DFT results

1. 2H delafossite InCuO2, Cd replacing In, 1/8 substitution: DFT (PBE) calculated width of the largest electronic gap close to EF 0.401 eV, calculated energy gap between occupied and unoccupied states 0.000 eV